Calculated properties

formula & case & functional & remark & result \\
\hline
a-InGaZnO$_{4}$ (cooling rate 3 K/ps) & mean spectrum of 8 random O atoms, defect-free quenched configuration #8, spectral broadening 1 eV, measured ZnO peak used as the energy calibration standard & r2SCAN with half a core hole & not checked against measurements; a learned potential made the glass & peak cross-section of the O K-edge absorption (1st of 2 peaks) 0.99 Mb; peak cross-section of the O K-edge absorption (2nd of 2 peaks) 0.90 Mb \\
amorphous In-Zn-O with In:Zn = 1:2 & O atom (of a hydroxyl; neighbours In at 2.09 Å (which has 5 O), In at 2.17 Å (6 O); H at 0.980 Å; 0.98 Å from the defect) at interstitial H (charge +1; as a hydroxyl; nearest metals Zn at 2.3 Å, In at 2.6 Å, In at 2.8 Å, In at 2.9 Å and Zn at 3.2 Å), 1 eV broadening applied, energy calibrant: measured ZnO peak & LAK with a full core hole on r2SCAN geometries & not checked against measurements; a learned potential made the glass & peak cross-section of the O K-edge absorption (1st of 2 peaks) 1.00 Mb; peak cross-section of the O K-edge absorption (2nd of 2 peaks) 1.23 Mb \\
amorphous Ga-Zn-O with Ga:Zn = 1:5 & O atom (neighbours Ga at 1.88 Å (which has 4 O), Zn at 1.94 Å (4 O), Zn at 2.05 Å (4 O), Zn at 2.27 Å (4 O); 2.79 Å from the defect) at an O vacancy (charge +2; the missing O was bonded to 4 Zn; nearest metals Zn at 2.1 Å, Zn at 2.6 Å, Zn at 2.7 Å, Zn at 2.8 Å and Zn at 3.4 Å), 1 eV broadening applied, energy calibrant: measured ZnO peak & r2SCAN with a full core hole & not checked against measurements; a learned potential made the glass & peak cross-section of the O K-edge absorption (1st of 4 peaks) 0.92 Mb; peak cross-section of the O K-edge absorption (2nd of 4 peaks) 0.87 Mb; peak cross-section of the O K-edge absorption (3rd of 4 peaks) 0.83 Mb; peak cross-section of the O K-edge absorption (4th of 4 peaks) 0.57 Mb \\
amorphous multicomponent oxide with In, Ga and Zn cations in a mole ratio of 1:4:1 & O atom (neighbours Ga at 1.81 Å (which has 4 O), Ga at 1.94 Å (6 O), Ga at 1.98 Å (5 O)), defect-free quenched configuration #1, spectral broadening 1 eV, measured ZnO peak used as the energy calibration standard & r2SCAN with a full core hole & not checked against measurements; a learned potential made the glass & peak cross-section of the O K-edge absorption (1st of 3 peaks) 1.10 Mb; peak cross-section of the O K-edge absorption (2nd of 3 peaks) 0.89 Mb; peak cross-section of the O K-edge absorption (3rd of 3 peaks) 0.73 Mb \\
amorphous Ga-Zn-O with Ga:Zn = 2:1 & O atom (neighbours Ga at 1.82 Å (which has 4 O), Ga at 1.87 Å (5 O), Ga at 1.92 Å (4 O)), defect-free quenched configuration #3, spectral broadening 1 eV, measured ZnO peak used as the energy calibration standard & r2SCAN with half a core hole & not checked against measurements; a learned potential made the glass & peak cross-section of the O K-edge absorption (1st of 2 peaks) 0.86 Mb; peak cross-section of the O K-edge absorption (2nd of 2 peaks) 1.46 Mb \\
amorphous multicomponent oxide with In, Ga and Zn cations in a mole ratio of 3:2:1 & O atom (neighbours Ga at 1.94 Å (which has 5 O), Zn at 1.94 Å (4 O), In at 2.03 Å (5 O)), defect-free quenched configuration #3, spectral broadening 1 eV, measured ZnO peak used as the energy calibration standard & LAK with a full core hole on r2SCAN geometries & not checked against measurements; a learned potential made the glass & peak cross-section of the O K-edge absorption (1st of 2 peaks) 1.14 Mb; peak cross-section of the O K-edge absorption (2nd of 2 peaks) 0.65 Mb \\